Simulation summary

[r²SCAN+rVV10] (Na, Al)-codoped w-ZnO with Na on 25% and Al on 25% of cation sites, zero external stress, single Zn24Na12Al12O48 SQS cell, concerted ferroelectric switching via layered hexagonal geometry: volume per cation site (TS) = 22.61 Å³, (c/a)_TS = 1.263, calculated E_gap (at the transition state) = 1.35 eV
[r²SCAN+rVV10] HfO2:Ca (Pca2₁, 6.25% cation-site substitution, 3.12% of O sites vacant for charge balance), film orientation (111), 0% biaxial strain, single quasi-random Hf30Ca2O62 supercell, lowest unconstrained path located for switching 32 formula units: volume per cation site (TS) = 33.31 Å³, calculated E_gap (at the transition state) = 4.03 eV
[r²SCAN+rVV10] HfO2:La (Pca2₁, 12.5% cation-site substitution, 3.12% of O sites vacant for charge balance), (001) film, εxx = εyy = +2%, single SQS cell (Hf28La4O62) (remark: the polar phase is strongly distorted): cell volume divided by the number of cation sites = 35.46 Å³, avg. polar displacement of anions vs. ideal fluorite lattice sites = 0.197 Å, in-plane film stress, averaged over the two in-plane directions (tensile > 0) = 6.6 GPa
[r²SCAN+rVV10] polar orthorhombic (Pca21) ZrO2 with Ce on 12.5% of the cation sites, film orientation (111), -2% biaxial strain, single quasi-random Zr28Ce4O64 supercell, lowest unconstrained path located for switching 32 formula units: volume per cation site (TS) = 34.40 Å³, calculated E_gap (at the transition state) = 2.45 eV
[r²SCAN+rVV10] layered hexagonal GaN co-doped with 12.5 cat% Be and 12.5 cat% Hf, held flat, 0 GPa, Ga36Be6Hf6N48 quasirandom supercell, single configuration: cell volume divided by the number of cation sites = 22.36 Å³, c/a = 1.432
[r²SCAN+rVV10] Hf0.5Zr0.5O2:Gd (Pca2₁, 12.5% cation-site substitution, 3.12% of O sites vacant for charge balance), epitaxially strained to the (111) plane of the polar phase at 0% biaxial strain, in its own lowest-energy orientation, single Hf14Zr14Gd4O62 SQS: cell volume divided by the number of cation sites = 34.48 Å³, in-plane film stress, averaged over the two in-plane directions (tensile > 0) = 0.6 GPa
[r²SCAN+rVV10] polar orthorhombic (Pca21) ZrO2 with Be on 3.12% of the cation sites and compensating vacancies on 1.56% of the O sites, (001) film at -2% biaxial strain, one quasi-random Zr31BeO63 cell, uniform polarization reversal with the polar and spacer layers swapping roles: volume per cation site (TS) = 33.05 Å³, calculated E_gap (at the transition state) = 4.36 eV
[r²SCAN+rVV10] Pca2₁ ZrO2 with Al on 6.25% and Ta on 6.25% of the cation sites, epitaxially strained to the (001) plane of the polar phase at 0% biaxial strain, in its own lowest-energy orientation, single Zr28Al2Ta2O64 SQS: cell volume divided by the number of cation sites = 33.45 Å³, in-plane film stress, averaged over the two in-plane directions (tensile > 0) = 0.0 GPa
[r²SCAN+rVV10] antipolar o-Hf0.5Zr0.5O2 (Pbca) with 6.25% of cation sites occupied by La and 6.25% by P, 0 GPa, Hf14Zr14La2P2O64 quasirandom supercell, single configuration: cell volume divided by the number of cation sites = 34.35 Å³
[r²SCAN+rVV10] Gd-doped tetragonal (P42/nmc) HfO2 with Gd on 12.5% of cation sites and compensating vacancies on 3.12% of O sites, epitaxially strained to the (111) plane of the polar phase at 0% biaxial strain, in its own lowest-energy orientation, single Hf28Gd4O62 SQS (remark: the tetragonal cell is distorted, and is tetragonal only on average): cell volume divided by the number of cation sites = 33.69 Å³, in-plane film stress, averaged over the two in-plane directions (tensile > 0) = 1.0 GPa
[r²SCAN+rVV10] wurtzite AlN with Mg on 16.7% of the cation sites and Si on 16.7% of the cation sites, (0001) film at -3% biaxial strain, one quasi-random Al32Mg8Si8N48 cell, lowest unconstrained path found for polarization reversal in 48 formula units: volume per cation site (TS) = 20.48 Å³, (c/a)_TS = 1.712, calculated E_gap (at the transition state) = 2.94 eV
[r²SCAN+rVV10] polar orthorhombic (Pca21) HfO2 with Y on 6.25% of the cation sites and compensating vacancies on 1.56% of the O sites, (111) film at -2% biaxial strain, one quasi-random Hf30Y2O63 cell, uniform polarization reversal with the polar and spacer layers swapping roles: volume per cation site (TS) = 33.00 Å³, calculated E_gap (at the transition state) = 4.18 eV